First-principles data

* Ag2 Bi1 Ca2 Sb1 (Pmc2$_{1}$, No. 26): r²SCAN mixing enthalpy with respect to Pnma CaAgSb and Pnma CaAgBi 1.820 meV atom⁻¹
* SrCaNb2O6 (I-42m), (100) surface, 11.2 Å film: HSE electronic density of states near the Fermi level (within about 0.2 eV) 0.296 states/eV per atom